{"formula": "substitutional P_Si at the coincidence-site interface of C54-structure TiSi2(001) with WC-structured TaN(0001) terminated by Ta", "case": "1 solute per 1.38 nm², 7:19 surface-cell coincidence, twist 4.2°, TaN strain -1.2% and -1.8%, axes set so that a < b < c", "xc": "r²SCAN", "remark": "not checked against measurements; an idealized interface, with no sites tried inside the TaN; the host has moments that may be an artifact; the conductor would break within itself first", "E_seg,FS (substitutional site in bulk TiSi2, solute on the TiSi2 fracture surface, negative if favourable) [eV]": -0.57}
{"formula": "Mo substituting for Si at the coincidence interface of C54 TiSi2(001) with Si-terminated 3C-SiC(111)", "case": "one solute atom per 0.59 nm², matched at 3:7 surface cells, rotated by 10.7°, SiC strained by 1.6% and 1%, with a the shortest axis and c the longest", "xc": "r²SCAN", "remark": "not checked against measurements; an idealized interface, with no sites tried inside the SiC", "E_seg,FS (substitutional site in bulk TiSi2, solute on the TiSi2 fracture surface, negative if favourable) [eV]": -2.09}
{"formula": "Al substituting for Ti at the coincidence interface of C54 TiSi2(001) with bcc Ta(110)", "case": "one solute atom per 1.18 nm², matched at 6:15 surface cells, rotated by 10.7°, Ta strained by 1.6% and 0.2%, with a the shortest axis and c the longest", "xc": "r²SCAN", "remark": "not checked against measurements; an idealized interface, with no sites tried inside the Ta; the conductor would break within itself first", "E_seg,FS (substitutional site in bulk TiSi2, solute on the TiSi2 fracture surface, negative if favourable) [eV]": -2.31}